| Compound | Space group | System | Theory | Remark | Result | lab value |
|---|---|---|---|---|---|---|
| rutile-type NiF2 | - | point defect V_Ni⁰, 24-atom cell | DFT-PBEsol | doubtful: the moment doesn't fit the electron count, so bands are partly filled on this k-mesh | calculated width of the largest electronic gap close to EF 0.999 eV; calculated energy gap between occupied and unoccupied states 0.000 eV | undoped NiF2 (P42/mnm): band gap 9.0 eV |
| Ga3AlO6 | Cm | Pb substituting for Ga (site 2 of 3), 1 in 9 | RPBE | - | largest atomic spin magnetic moment 0.192 μB | - |
| SnGeP4O14 | #1 | point defect Si_P (site 3 of 4), 12.5% Si | DFT-PBE | - | net spin magnetic moment per cell 1 μB; largest atomic spin magnetic moment 0.132 μB | - |
| wurtzite ZnS | P63mc | (11-20) surface, 11.3 Å film | DFT (LDA) | - | E_vac − E_VBM 6.32 eV | ZnS (phase not stated): ionisation energy 7.5 eV (photothreshold) |